First-principles data

| compound | space group | functional | formation energy [eV per atom] |
|---|---|---|---|
| orthorhombic BaPbCu2O4 | Amm2 | DFT-PBE | -1.2 |
| trigonal GeSiC2 | P3m1 | PET-OMat-S (machine-learned potential) | 0.1 |
| trigonal Al4Se3S | P3m1 | PBE+D3(BJ) | -0.7 |
| orthorhombic KMn3F7 | Imma | PBE+U | -3.0 |